Calculated properties

At the r²SCAN+rVV10 level, monoclinic C10H11N3O3 [No. 9] shows an average Bader charge of C of 0.32 e, an average Bader charge of H of 0.21 e, an average Bader charge of O of -1.08 e and an average Bader charge of N of -0.76 e.

According to r²SCAN+rVV10, trigonal SrMg5Sb4 [No. 164] has an average Bader charge of Sr of 1.43 e, an average Bader charge of Mg of 1.57 e and an average Bader charge of Sb of -2.32 e.

At the DFT-r2SCAN level, NiZr4S8 [C2/m] shows an average Bader charge of Ni of 0.67 e, an average Bader charge of Zr of 2.09 e and an average Bader charge of S of -1.13 e.

According to DFT-r2SCAN, tetragonal LiSb4F13 [No. 82] has an average Bader charge of Li of 0.95 e, an average Bader charge of Sb of 2.26 e and an average Bader charge of F of -0.77 e.

At the r²SCAN+rVV10 level, C13H14Cl2CoN2 [P21/m] shows an average Bader charge of N of -1.35 e, an average Bader charge of H of 0.06 e, an average Bader charge of Co of 1.21 e, an average Bader charge of C of 0.15 e and an average Bader charge of Cl of -0.69 e.

At the DFT-r2SCAN level, monoclinic KMoSbO5 [No. 14] shows an average Bader charge of K of 0.89 e, an average Bader charge of Mo of 2.70 e, an average Bader charge of Sb of 2.00 e and an average Bader charge of O of -1.12 e.

According to DFT-r2SCAN, monoclinic La2Pt4Ge3P [No. 6] has an average Bader charge of La of 1.65 e, an average Bader charge of Pt of -0.97 e, an average Bader charge of Ge of 0.26 e and an average Bader charge of P of -0.19 e.

At the DFT-r2SCAN level, ZrNi8Zn3 [P3m1] shows an average Bader charge of Zr of 1.64 e, an average Bader charge of Ni of -0.33 e and an average Bader charge of Zn of 0.33 e.

According to DFT-r2SCAN, tetragonal ZrFe4Al8 [No. 139] has an average Bader charge of Zr of 1.38 e, an average Bader charge of Fe of -2.36 e and an average Bader charge of Al of 1.01 e.

According to DFT-r2SCAN, Zr2PtZn [P4/mmm] has an average Bader charge of Zr of 1.41 e, an average Bader charge of Pt of -1.86 e and an average Bader charge of Zn of -0.95 e.

According to DFT-r2SCAN, orthorhombic Tl3IrF6 [No. 71] has an average Bader charge of Tl of 0.88 e, an average Bader charge of Ir of 1.69 e and an average Bader charge of F of -0.72 e.

According to DFT-r2SCAN, tetragonal ZrPd6Al [No. 123] has an average Bader charge of Zr of 1.82 e, an average Bader charge of Pd of -0.58 e and an average Bader charge of Al of 1.63 e.

According to r²SCAN+rVV10, La6Au2NS [P21/c] has an average Bader charge of La of 1.25 e, an average Bader charge of Au of -2.07 e, an average Bader charge of N of -1.84 e and an average Bader charge of S of -1.50 e.

At the r²SCAN+rVV10 level, triclinic CoTe2I [No. 2] shows an average Bader charge of Co of 0.17 e, an average Bader charge of Te of 0.02 e and an average Bader charge of I of -0.21 e.

According to DFT-r2SCAN, cubic NiCo4S8 [No. 216] has an average Bader charge of Ni of 0.61 e, an average Bader charge of Co of 0.76 e and an average Bader charge of S of -0.46 e.

At the DFT-r2SCAN level, orthorhombic Hf5TaRu6 [No. 71] shows an average Bader charge of Hf of 1.57 e, an average Bader charge of Ta of 1.17 e and an average Bader charge of Ru of -1.50 e.